DFT results

According to PBEsol, the point defect Ni_Si in monoclinic Ag2ZnSiO4 (Pc, #7) (1 out of 4) has a net spin magnetic moment per cell of 4 μ_B and a largest atomic spin magnetic moment of 1.816 μ_B.
According to r2SCAN, the point defect Co_Pt in trigonal YPt2B (P3_212, #153) (1 out of 18) has a computed occupied-unoccupied gap of 0.000 eV.
At the HSE06 level, ZrGeO4 (I41/a) shows a computed maximum gap around the Fermi energy of 5.793 eV and a computed occupied-unoccupied gap of 5.793 eV.
At the HSE06 level, the (110) surface of Ti3TaMn2 (P4/mmm) (8.4 Å film) shows a density of electronic states g(E) within roughly 0.2 eV on either side of the Fermi level of 0.697 states/eV per atom.
According to PBEsol, Zn substituting for In in HfTi2In (P4/mmm) (1 in 8) has a density of electronic states g(E) within roughly 0.4 eV on either side of the Fermi level of 1.129 states/eV per atom.
According to PBEsol, Pb substituting for Mn in MnCo2Al (Fm-3m) (1 in 8) has a density of electronic states g(E) within roughly 0.4 eV on either side of the Fermi level of 0.639 states/eV per atom, an electron spin polarization in an energy window around EF of 61.40 %, a net spin magnetic moment per cell of 29.05 μ_B and a largest atomic spin magnetic moment of 2.761 μ_B.
According to LDA, a neutral In vacancy in AuIn2Sn2Sb (R-3m) (24-atom cell, from the pure elements) (remark: doubtful: it includes the strain energy of another functional's geometry) has a formation energy of 0.83 eV.
According to r2SCAN, orthorhombic Mg5In6Al (Immm, #71) has an E_form of -0.08 eV atom⁻¹.
According to vdW-DF, a (110)-oriented cubic TiFe2Rh surface (F-43m, #216) (film thickness 6.2 Å) (remark: doubtful) has an electron work function of 4.29 eV.
According to PET-OMAD-S (machine-learned potential), monoclinic Mg6ZnHgSe6Te2 (Cm, #8) has a GH of 13.60 GPa, an isotropic Young's modulus in the Voigt–Reuss–Hill (VRH) scheme of 37.00 GPa, a highest Γ-point phonon frequency of the simulation cell of 295.9 cm⁻¹, a Mg3ZnSe3Te–Mg3HgSe3Te mixing energy (Pm endmembers as reference) of 0.521 meV per atom, a Poisson's ratio from the Hill-averaged bulk and shear moduli of 0.360 and a vL (polycrystal) of 3.805 km s⁻¹.
According to HSE06, a neutral N interstitial in HfPdZn4 (P6/mmm) (36-atom cell) has a density of electronic states g(E) within roughly 0.4 eV on either side of the Fermi level of 0.247 states/eV per atom.
At the HSE06 level, the (11-20) surface of MnFe2Ni (P3m1) (7.3 Å film) shows a computed band gap Eg of 0.00 eV.
At the rev-vdW-DF2 level, the point defect Br_Se (site 5 of 5) in triclinic NbW3Se5Te3 (P1, #1) (1 out of 10) shows a density of electronic states g(E) within roughly 0.4 eV on either side of the Fermi level of 0.364 states/eV per atom.
At the PET-OMat-S (machine-learned potential) level, tetragonal La2Ni2Sn (P4/mbm, #127) shows a GH of 20.80 GPa, an isotropic Young's modulus in the Voigt–Reuss–Hill (VRH) scheme of 56.56 GPa, an elastic constant C11 of 83.22 GPa, an elastic constant C12 of 57.87 GPa, an elastic constant C13 of 58.90 GPa and an elastic constant C33 of 86.60 GPa.
According to PBEsol, rhombohedral Ca4N2BrI (R-3m, #166) has a volume of 20.9 Å³ per atom.
At the SCAN level, a (001)-oriented monoclinic Al2Ge2O7 surface (C2/c, #15) (film thickness 4.6 Å) shows a computed band gap Eg of 3.92 eV.
According to PBEsol, the (110) surface of FePt2Zn (P4/mmm) (7.8 Å film) has an avg. NN distance rNN of 2.582 angstrom, a slab thickness between the outermost nuclei of 6.280 angstrom and a minimum interatomic distance of 2.545 angstrom.
According to PBEsol+DMFT, a (100)-oriented monoclinic Co2Pt2Ni5 surface (C2/m, #12) (film thickness 10.2 Å) has a computed band gap Eg of 0.00 eV.
At the r2SCAN level, a (100)-oriented monoclinic La3Ni7Cu2 surface (C2/m, #12) (film thickness 8.2 Å) shows a γ_surf of 1.37 J m-2.
According to BEEF-vdW, the neutral point defect V_Y in orthorhombic YCu3Ga2 (Cmmm, #65) (periodic cell with 36 atoms) has a density of electronic states g(E) within roughly 0.4 eV on either side of the Fermi level of 0.398 states/eV per atom.
According to HSEsol, a (110)-oriented orthorhombic Ca3PbH2 surface (Cmcm, #63) (film thickness 13.9 Å) has an electron affinity (EA) of 2.76 eV.
According to r2SCAN+D3(BJ), trigonal Ti2CF2 (P-3m1, #164) has a lattice parameter a of 3.040 angstrom, a c of 6.898 angstrom, a calculated density of 4.383 g/cm3, an avg. NN distance rNN of 2.111 angstrom and an average distance between C and its 6 nearest neighbours of 2.090 angstrom.
At the HSE06 level, cubic Cr4GeSe8 (F-43m, #216) shows a density of electronic states g(E) within roughly 0.4 eV on either side of the Fermi level of 0.190 states/eV per atom, an electron spin polarization in an energy window around EF of 63.98 % and a largest atomic spin magnetic moment of 3.054 μ_B.
According to r2SCAN, the point defect Ge_As in cubic Ba2ScAsO6 (Fm-3m, #225) (1 out of 4) has a substitution energy E_sub of 0.39 eV.
According to r2SCAN, Ba2MnN4 (Fmmm) (remark: doubtful: two programs disagree under PBEsol) has a net magnetic moment μ of 0.14 Bohr magnetons per atom.
According to PBEsol, orthorhombic RuIr2 (Immm, #71) has a computed band gap Eg of 0.00 eV.
According to PBEsol, La3Ni4InGa (Cm) (remark: doubtful: the average over energy may be far from the value at the Fermi level itself, and can even change the other way) has a density of electronic states g(E) within roughly 0.4 eV on either side of the Fermi level of 0.789 states/eV per atom.
At the PBEsol level, monoclinic Ag2Te3S (Cc, #9) shows a lattice parameter a of 7.128 angstrom, a lattice constant b of 12.04 angstrom, a c of 7.226 angstrom, a calculated density of 7.313 g/cm3, an avg. NN distance rNN of 2.707 angstrom and an angle β between the conventional lattice vectors a and c of 112.5 °.
At the PBEsol level, a neutral N vacancy (next to 1 Ge) in Y6ZnGeN8 (P-42m) (32-atom cell) shows a computed maximum gap around the Fermi energy of 0.626 eV and a computed occupied-unoccupied gap of 0.000 eV.
At the PBEsol level, the neutral point defect v_Ti in tetragonal TiV4Mo3 (P4/mmm, #123) (periodic cell with 32 atoms) shows a density of electronic states g(E) within roughly 0.4 eV on either side of the Fermi level of 1.209 states/eV per atom.
According to HSE06, the point defect Ti_Sb (site 2 of 4) in a sheet of In2Sb4Se4Te5 (1 out of 8) (remark: doubtful) has an electron work function of 4.42 eV.
At the optB88-vdW level, tetragonal Hf2TaNbN2 (P4mm, #99) shows a density of electronic states g(E) within roughly 0.4 eV on either side of the Fermi level of 0.476 states/eV per atom.